{"formula": "amorphous In-Ga oxide (In:Ga = 2:1)", "case": "O atom (bonded to 3 In; 3.61 Å from the defect) at an O vacancy with one H 4.4 Å away (charge +1; as H on metal; the missing O was bonded to 1 In and 2 Ga; the metals nearest to the vacant site are Ga at 2.1 Å, Ga at 2.5 Å, In at 2.7 Å, In at 3.1 Å and Ga at 3.2 Å)", "xc": "LAK on r²SCAN geometries", "remark": "such values missed their lab check; a learned potential made the glass", "C_Q(¹⁷O) [MHz]": 3.96}
{"formula": "tetragonal (P42/nmc) ZrO2:Zn with Zn at a cation-site fraction of 3.12% and compensating V_O at an O-site fraction of 1.56%", "case": "clamped to the polar phase's (001) plane at 0% biaxial strain, in its own lowest orientation, one quasi-random Zr31ZnO63 cell", "xc": "LDA", "remark": "the same calculation in r2SCAN+rVV10 missed its lab check", "energy above the polar Pca2_1 film [meV per formula unit]": 7.1}
{"formula": "Si(100)-(2×1):H, one H per surface dimer atom", "case": "reaction Si-H* + FeCp2 → Si-Fe(C5H5)* + CpH (ligand exchange on a hydrogen-ended surface), 1.18 nm² cell", "xc": "r²SCAN+rVV10", "remark": "its electronic state is in doubt", "ZPE(separated products) − ZPE(separated reactants) [eV]": 0.00}
{"formula": "rearranged form of bare β-Si3N4(0001)", "case": "one impact of a neutral 25 eV H atom, incident along the normal, on a line that passes 1.78 Å from N 0.8 Å below the top and 0.46 Å from Si 1.9 Å below the top, slab at 0 K", "xc": "r²SCAN molecular dynamics", "remark": "one trajectory, not a mean", "kinetic energy of the atoms remaining in or on the target in the last MD frame (85 fs) [eV]": 0.82, "end-of-run PE gain (after 85 fs) [eV]": 0.66, "heat carried away to the surrounding material via damping during the entire 85 fs simulation [eV]": 0.46}
{"formula": "cubic BN", "case": "Nb replacing B (NbB)", "xc": "HSE06", "remark": "less sure for a partly filled d or f shell; the host's gap may be too narrow", "(2+/+) level relative to the valence band maximum [eV]": 1.80, "(2+/+) level's depth below the conduction band minimum [eV]": 3.99, "(+/0) level relative to the valence band maximum [eV]": 3.37, "(+/0) level's depth below the conduction band minimum [eV]": 2.42}
{"formula": "reaction AlH(CH3)2* → AlH(CH3)* + CH3* on Al-terminated γ-TiAl(110) precovered with 3.7 CH3CH(CH3)O per nm²", "case": "1.37 nm² cell", "xc": "RPBE//rev-vdW-DF2", "remark": "the layer rearranges into a higher form than its reference, and a lower one may exist; the search may have missed a lower arrangement of the layer; the barrier may be far too high, as the top wasn't joined to the reactant; no saddle, as the path falls straight to the products; further bonds break past the saddle", "proposed-path peak energy vs. separately adsorbed products [eV]": 1.43}
{"formula": "wurtzite AlN", "sg": "No. 186", "case": "native N interstitial neighboring Sc replacing Al (N_{i}–Sc_{Al}), charge +1, spin 1, about Cs symmetry, nucleus: Sc with 6 N at 2.02 to 2.55 Å, part of the defect, 2.14 Å from the atom with the most spin", "xc": "DD-PBE0 on HSE06 geometries", "remark": "not checked against measurements", "scandium-45 quadrupole coupling constant (QCC) [MHz]": -40.1}
{"formula": "SiH2(NHtBu)2 adsorbed on hydroxylated wurtzite ZnO(0001), with 5.6 bridging OH per nm²", "case": "coverage 0.69 per nm², intact", "xc": "rev-vdW-DF2//r²SCAN+rVV10", "remark": "not checked against measurements; the slab has an unscreened polarization field; a bond of the surface opens", "adsorbate binding energy Eb (more negative = stronger binding) [eV]": -1.85}